trigonal Cs6OTe2 (P-3m1, no. 164)
functional: DFT-PBEsol
bulk modulus: 14 GPa